First-principles data

[r2SCAN ΔSCF on r2SCAN+rVV10 geometries] clean rutile SnO2(110), F atom (in F5Mo; bonded to Mo; F-Mo 1.82 Å; one of 3 alike) of reacted MoF6 (split into F5Mo (on O and Sn) and F (on Sn)), coverage 0.78 per nm² (remark: not checked against measurements; other products may be lower): initial-state contribution to the F 1s core-level shift relative to F bonded to Mo in gas-phase MoF6 = 0.43 eV